When Pb2Mo in P6_222, No. 180 is calculated with PET-MAD-S 1.6 (machine-learned potential), the volume is 22.1 Å³/atom.